First-principles data

crystal, system, functional, remark, result
Ti at the (11-22)[1-100] symmetric tilt grain boundary in hcp Ru, "substituting for Ru, 4.23 solute atoms per nm²", PBEsol + Landauer transport, the same calculation in r2SCAN missed its lab check on pure metals' clean boundaries; may not be converged, increase in resistance-area product over the clean boundary 0.201 fΩ m²; resistance-area product 0.594 fΩ m²; mean reflection coefficient for electrons 49.8 %; Landauer conductance per unit area 0.8390 ×10¹⁵ S/m²
"strontium- and zirconium-codoped wurtzite GaN, with 12.5% and 12.5% of cation sites occupied, respectively", "zero pressure, one Ga₃₆Sr₆Zr₆N₄₈ SQS, single-domain state", r²SCAN, the same calculation in r2SCAN+rVV10 missed its lab check, "33 component of the piezoelectric strain tensor d 5.9 pm/V; 31 component of the piezoelectric strain tensor d -2.8 pm/V; 15 component of the piezoelectric strain tensor d -4.4 pm/V; effective piezoelectric coefficient d33,f of a clamped film along c 3.60 pm/V"
gaseous IrCp(CO)(py), name: carbonyl(cyclopentadienyl)(pyridine)iridium, binary-encounter-Bethe (BEB) theory on Hartree-Fock orbitals with an ωB97M-V threshold, not checked against measurements; Hartree-Fock's electronic state may differ from DFT's, total cross section for ionization by electron impact at 50 eV 30.3 Å²; total cross section for ionization by electron impact at 70 eV 32.2 Å²; total cross section for ionization by electron impact at 100 eV 31.5 Å²; total cross section for ionization by electron impact at 200 eV 25.3 Å²; total cross section for ionization by electron impact at 500 eV 15.0 Å²; total cross section for ionization by electron impact at 1000 eV 9.14 Å²
gas-phase reaction WOCl → WCl + O, -, a collision-limit estimate on ωB97M(2)//PBE0-D3(BJ) with Lindemann falloff, not checked against measurements, "log10 of an upper bound on the rate constant in s⁻¹ at 300 °C, in 100 Pa of N₂ -57.7"